DFT results

With AM05, we obtain for CsRbAgAuSSe (P1) (remark: doubtful: it includes the strain energy of another functional's geometry) an energy of mixing ΔE_mix (reference states: CsRbAg2SSe and CsRbAu2SSe, both in space group Amm2) of -9.650 meV atom⁻¹.